First-principles data

DFT-r2SCAN predicts that an excess chlorine atom in a-Ta50N32O18 (ensemble average over cells, no zero-point contribution) (remark: not checked against measurements; a cell of the glass isn't fully settled; the settled glass's own saddles weren't calculated, which makes the barrier unsure; an unconverged hop may be higher; leaves out a cell with no converged saddle; for H in metallic glasses such barriers are mostly above the measured ones; a learned potential made the glass) has an energy barrier to permeation per permeating atom measured from gas-phase Cl2 of 3.19 eV.

RPBE on rescaled r²SCAN geometries gives an excess fluorine atom in a-Ta50N32O18 (single cell, highest saddle of the easiest percolating path, neighbours Ta 1.99, Ta 2.12, N 2.28 Å, no ZPE) (remark: not checked against measurements; for H in metallic glasses such barriers are mostly above the measured ones; a learned potential made the glass) an energy barrier to permeation per permeating atom measured from gas-phase F2 of -1.18 eV and a diffusivity activation energy (Ea) of 2.18 eV.

DFT-r2SCAN gives an excess fluorine atom in a-Ta50C25N25 (saddle point that sets the percolation threshold energy in one cell, nearby Ta at 2.03, 2.11 and 2.18 Å, not ZPE-corrected) (remark: not checked against measurements; for H in metallic glasses such barriers are mostly above the measured ones; a learned potential made the glass) an energy barrier to permeation per permeating atom measured from gas-phase F2 of -1.10 eV and a diffusivity activation energy (Ea) of 2.66 eV.

DFT-r2SCAN predicts that an excess chlorine atom in a-Al60Ti40 (one cell, migration-limiting saddle on the easiest endless route, neighbours Al 2.24 Å, Ti 2.35 Å, Ti 2.42 Å, zero-point energy not included) (remark: not checked against measurements; for H in metallic glasses such barriers are mostly above the measured ones; a learned potential made the glass) has an energy barrier to permeation per permeating atom measured from gas-phase Cl2 of 1.41 eV.

RPBE on rescaled r²SCAN geometries predicts that an excess oxygen atom in a-Ru50Ti50 (in one cell, at the highest saddle of the easiest endless path, with nearby atoms Ti 1.91, Ti 1.96, Ti 2.04, Ru 2.13 Å away, without zero-point energy) (remark: not checked against measurements; for H in metallic glasses such barriers are mostly above the measured ones; a learned potential made the glass) has a permeation activation energy EP per atom relative to O2 gas in its triplet state of -2.31 eV and a diffusivity activation energy (Ea) of 1.40 eV.

DFT-r2SCAN predicts that an excess hydrogen atom in a-Ru72B28 (saddle point that sets the percolation threshold energy in one cell, nearby Ru at 1.67, 1.69 and 1.75 Å, not ZPE-corrected) (remark: this method missed its lab check on diffusion barriers; for H in metallic glasses such barriers are mostly above the measured ones; a learned potential made the glass) has an energy barrier to permeation per permeating atom measured from gas-phase H2 of 0.73 eV and a diffusivity activation energy (Ea) of 0.56 eV.

DFT-r2SCAN predicts that an excess sulfur atom in a-Ta4N5 (ensemble average over cells, no zero-point contribution) (remark: not checked against measurements; leaves out a cell with no converged saddle; for H in metallic glasses such barriers are mostly above the measured ones; a learned potential made the glass) has a permeation activation energy EP per atom relative to S2 gas in its triplet state of 2.66 eV.

DFT-r2SCAN predicts that an excess nitrogen atom in a-W4N (in one cell, highest saddle point of the easiest endless diffusion path, with W neighbours at 1.96, 2.00, 2.04 and 2.12 Å, ZPE neglected) (remark: not checked against measurements; exchange with the host's own atoms wasn't searched, and may be easier; for H in metallic glasses such barriers are mostly above the measured ones; a learned potential made the glass) has an energy barrier to permeation per permeating atom measured from gas-phase N2 of 0.56 eV and a diffusivity activation energy (Ea) of 1.92 eV.

RPBE on rescaled r²SCAN geometries predicts that an extra Br atom in amorphous Ta36Si14N50 (mean over cells, without zero-point energy) (remark: not checked against measurements; one hop may have a higher saddle; an unconverged hop may be higher; leaves out a cell with no converged saddle; for H in metallic glasses such barriers are mostly above the measured ones; a learned potential made the glass) has an energy barrier to permeation per permeating atom measured from gas-phase Br2 of 4.34 eV.

DFT-r2SCAN predicts that an excess carbon atom in a-Ti35Al15N50 (ensemble average over cells, no zero-point contribution) (remark: not checked against measurements; the glass itself settled at a saddle, which makes this unsure; an unconverged hop may be higher; for H in metallic glasses such barriers are mostly above the measured ones; a learned potential made the glass) has an Ea,perm per atom (diamond reference) of 2.85 eV.

RPBE on rescaled r²SCAN geometries gives an excess hydrogen atom in a-Cu60Zr40 (single supercell, highest saddle of the minimax percolating path, d(Cu) = 1.67 Å, d(Zr) = 2.07, 2.14, 2.33 Å, ZPE-uncorrected) (remark: the same calculation in r2SCAN missed its lab check on diffusion barriers; for H in metallic glasses such barriers are mostly above the measured ones; a learned potential made the glass) an energy barrier to permeation per permeating atom measured from gas-phase H2 of 0.08 eV and a diffusivity activation energy (Ea) of 0.76 eV.

DFT-r2SCAN gives an excess fluorine atom in a-Ti42C17N41 (in one cell, highest saddle point of the easiest endless diffusion path, with Ti neighbours at 2.05, 2.13, 2.28 and 2.36 Å, ZPE neglected) (remark: not checked against measurements; for H in metallic glasses such barriers are mostly above the measured ones; a learned potential made the glass) an energy barrier to permeation per permeating atom measured from gas-phase F2 of -2.28 eV.